According to r²SCAN, interstitial B in TiSi2 in Fddd (with a the shortest axis and c the longest) (remark: not checked against measurements) has a ΔEf relative to the most stable B site (Ti-rich limit set by E_f = 0 for a native defect) of 0.00 eV, a ΔEf relative to the most stable B site (Si-rich limit set by E_f = 0 for a native defect) of 0.00 eV and a formation energy above that of the most favorable B site, for chemical potentials at the middle of their allowed range of 0.00 eV.